DFT results

| compound | space group | case | lab value | theory | remark | result |
|---|---|---|---|---|---|---|
| AgAlSe2 | R-3m | (10-10) surface, 6.4 Å film | - | r2SCAN meta-GGA | - | ionization potential 4.84 eV |
| hexagonal lanthanum yttrium oxide La<sub>3</sub>YO<sub>6</sub> | P-6m2, no. 187 | fluorine-for-oxygen substitution, 1 out of 18 | - | r2SCAN meta-GGA | - | lattice constant a 6.253 Å; lattice constant c 6.450 Å; mean distance from the doped site to its 4 nearest neighbours 2.517 Å; change in volume per atom 0.041 % |
| tetragonal gold copper germanide Au<sub>4</sub>Cu<sub>4</sub>Ge | I4/mmm, no. 139 | (001) facet, 5.7-Å-thick slab | - | r2SCAN meta-GGA | doubtful | density of states within about 0.2 eV of the Fermi level 0.201 states/eV per atom |
| chalcostibite CuSbS2 | Pnma | V substituting for Sb, 1 in 8 | CuSbS2 (Pnma): optical gap = 1.5 eV (surface oxidised to antimony oxide, optical measurements) | r2SCAN meta-GGA | - | computed widest gap near the Fermi level 0.373 eV; computed gap between filled and empty levels 0.161 eV |